Computed values

crystal & symmetry & case & theory & remark & substitution energy E$_{sub}$ [eV] \\
\hline
α-germanium selenide & - & Fe$_{\mathrm{Ge}}$ defect, 1 in every 16 substituted & DFT-r2SCAN & doubtful: it includes the strain energy of another functional's geometry & 0.53 \\
Al$_2$LaPd$_4$Zn & R$\bar{3}$m & Ga$_{\mathrm{Zn}}$ defect, 1 in every 4 substituted & DFT-r2SCAN & - & -0.08 \\
CoScSi$_2$Ti & C2/m & Fe$_{\mathrm{Co}}$ defect, 1 in every 6 substituted & DFT-PBEsol & - & 0.30 \\
La3In4Ge & I4/mcm & Sb substituting for Ge, 1 in 4 & MS-PBEl & doubtful: it includes the strain energy of another functional's geometry & -0.93 \\
MnP-type platinum silicide & - & Sn$_{\mathrm{Pt}}$ defect, 1 in every 16 substituted & PET-OMat-S (machine-learned potential) & - & 3.48 \\
Ag$_3$Mg$_3$Pd$_2$ & P$\bar{6}$2m & Cd$_{\mathrm{Mg}}$ defect, 1 in every 9 substituted & DFT-r2SCAN & - & 0.39 \\
BaBi$_3$Ti & P6$_3$/mmc & Rb$_{\mathrm{Ba}}$ defect, 1 in every 6 substituted & SevenNet-l3i5 (machine-learned potential) & - & 1.31 \\
NpH3 & P-3m1 & Y substituting for Np, 1 in 12 & DFT (LDA) & doubtful: it includes the strain energy of another functional's geometry & -2.48 \\
MgCu2SbS4 & I-42m & Li substituting for Cu, 1 in 8 & DFT-PBEsol & - & -1.57 \\
AlC$_2$GaTa$_4$ & P$\bar{6}$m2 & P$_{\mathrm{C}}$ defect, 1 in every 8 substituted & DFT-HSE06 & doubtful: it includes the strain energy of another functional's geometry & 2.48 \\
open-framework silicon (Si24) & - & Rh$_{\mathrm{Si}}$ defect (site 3 of 3), 1 in every 36 substituted & DFT (LDA) & doubtful: it includes the strain energy of another functional's geometry & 0.96 \\
IrSn$_2$Zr$_6$ & P$\bar{6}$2m & In$_{\mathrm{Sn}}$ defect, 1 in every 6 substituted & MACE-MPA-0 (machine-learned potential) & - & 0.77 \\